{"compound": "bilayer of BiTeBr (Te-Bi-Br from the bottom) on BiTeBr (Br-Bi-Te from the bottom) sliding from AcB CaB to AcB AbC stacking", "system": "stacking order: bottom → top, anions: uppercase", "method": "rev-vdW-DF2", "remark": "the same calculation in r2SCAN+rVV10 missed its lab check; sensitive to the choice of valence shells", "Frenkel–Kontorova width of a shear-type domain wall [nm]": 2.49}